Calculated properties

| formula | space group | system | theory | remark | defect formation enthalpy ΔH_f [eV] |
|---|---|---|---|---|---|
| ordered W0.5Mo0.5Se2 | R3m, no. 160 | neutral molybdenum antisite on the selenium site (Mo(Se)) (site 4 of 4), 24-atom cell, from the pure elements | HSE06 | doubtful: it includes the strain energy of another functional's geometry | 4.9 |
| KYRuH6 | F-43m, no. 216 | neutral yttrium antisite on the ruthenium site (Y(Ru)), 72-atom cell, from the pure elements | vdW-DF2 | doubtful: it includes the strain energy of another functional's geometry | 2.4 |
| LaAgCuGe2 | I-4m2 | neutral La interstitial, 25-atom cell, from the pure elements | r2SCAN | - | 4.0 |
| AlSCl | P21/m | neutral Cl vacancy, 48-atom cell, from the pure elements | PET-OMat-S+D3(BJ) (machine-learned potential) | - | 3.8 |
| LaAu10Ag2 | P-1, no. 2 | neutral silver vacancy (V(Ag)) (site 2 of 2), 26-atom cell, from the pure elements | vdW-DF2 | doubtful: it includes the strain energy of another functional's geometry | -1.1 |
| MnAu14Ge | Amm2, no. 38 | neutral gold vacancy (V(Au)) (site 7 of 7), 32-atom cell, from the pure elements | PBEsol | - | 0.6 |
| Ru4Zn2SnGe | P4/mmm | neutral Zn-on-Ge antisite, 32-atom cell, from the pure elements | r2SCAN | - | 1.1 |
| Sr2HfPtO6 | C2/m, no. 12 | neutral oxygen vacancy (V(O)) (5-fold site), 30-atom cell, from the pure elements | r2SCAN | - | 3.1 |
| BaRh2Zn | R3m, no. 160 | neutral rhodium antisite on the zinc site (Rh(Zn)), 32-atom cell, from the pure elements | HSE06 | doubtful: it includes the strain energy of another functional's geometry | 0.9 |
| LaScAl4 | C2/m, no. 12 | neutral scandium antisite on the lanthanum site (Sc(La)), 36-atom cell, from the pure elements | LDA | doubtful: it includes the strain energy of another functional's geometry | 0.3 |
| ZrVAt6 | P-31m, no. 162 | neutral zirconium antisite on the astatine site (Zr(At)), 24-atom cell, from the pure elements | r2SCAN+D3(BJ) | - | 4.0 |
| K2PtTe2 | C2/m, no. 12 | neutral platinum vacancy (V(Pt)), 35-atom cell, from the pure elements | r2SCAN | - | 2.1 |
| SrZnB2O5 | C2, no. 5 | neutral boron vacancy (V(B)), 27-atom cell, from the pure elements | PBEsol | - | 8.3 |
| LaIr2Al3 | P6/mmm, no. 191 | neutral aluminum self-interstitial (Al(i)), 36-atom cell, from the pure elements | HSE06 | doubtful: it includes the strain energy of another functional's geometry | 2.3 |
| ZrI2Cl | Amm2, no. 38 | neutral iodine antisite on the chlorine site (I(Cl)), 32-atom cell, from the pure elements | r2SCAN+D3(BJ) | - | 0.9 |
| Hf5ZrN5 | C2/m | neutral Hf vacancy (site 1 of 3), 44-atom cell, from the pure elements | HSE06 | doubtful: it includes the strain energy of another functional's geometry | 2.2 |
| Ba2Au3Si | Pmm2, no. 25 | neutral silicon vacancy (V(Si)), 24-atom cell, from the pure elements | PBEsol | - | 0.8 |
| InTe | C2/m | neutral Te-on-In antisite (site 3 of 3), 36-atom cell, In-rich | optB88-vdW | doubtful: it includes the strain energy of another functional's geometry | 2.2 |
| YIrZn | Cmcm, no. 63 | neutral zinc antisite on the iridium site (Zn(Ir)), 36-atom cell, from the pure elements | PET-MAD-S 1.6 (machine-learned potential) | - | 1.0 |
| Lu6RuO12 | R-3, no. 148 | neutral interstitial lithium atom (Li(i)), 38-atom cell, from the pure elements | r2SCAN | - | -2.8 |
| Zr4ZnO2 | P21/m, no. 11 | neutral zinc self-interstitial (Zn(i)), 28-atom cell, from the pure elements | PBEsol | - | 4.0 |
| Mo6IrPt | Pm-3 | neutral Ir vacancy, 32-atom cell, from the pure elements | r2SCAN | - | 3.2 |
| Sc2MoGa5 | I4mm, no. 107 | neutral scandium vacancy (V(Sc)), 32-atom cell, from the pure elements | N12 | doubtful: it includes the strain energy of another functional's geometry | 2.2 |
| Pd5SnTe2 | - | neutral palladium antisite on the tin site (Pd(Sn)) in a sheet, 32-atom cell, from the pure elements | PET-OMAD-S (machine-learned potential) | - | 2.4 |
| Mg2LaSi2 | I4/mmm | neutral Mg vacancy, 25-atom cell, from the pure elements | r2SCAN | - | 1.4 |
| Hf2Zr2NbS10 | P-3m1, no. 164 | neutral sulfur antisite on the hafnium site (S(Hf)), 45-atom cell, from the pure elements | HSE06+D3(BJ) | doubtful: it includes the strain energy of another functional's geometry | 7.1 |
| Y3PdAuAgIn3 | P3, no. 143 | neutral interstitial nitrogen atom (N(i)), 27-atom cell, from the pure elements | PBEsol | - | -0.1 |
| Cd5ZnS5Te | P3m1, no. 156 | neutral sulfur vacancy (V(S)) (site 2 of 5), 36-atom cell, from the pure elements | r2SCAN | - | 3.2 |
| Ba3Sc2NbO9 | P-3m1, no. 164 | neutral scandium vacancy (V(Sc)), 30-atom cell, from the pure elements | SevenNet-l3i5 (machine-learned potential) | - | 13.0 |
| Ga5N4As | R3m, no. 160 | neutral nitrogen vacancy (V(N)) (site 4 of 4), 30-atom cell, from the pure elements | r2SCAN | - | 1.7 |
| YCo2Si2 | I4/mmm, no. 139 | neutral cobalt vacancy (V(Co)), 25-atom cell, from the pure elements | r2SCAN | - | 1.7 |
| ordered Cs0.5K0.5NaTe | P4mm, no. 99 | neutral cesium vacancy (V(Cs)), 24-atom cell, from the pure elements | PBEsol | - | 2.9 |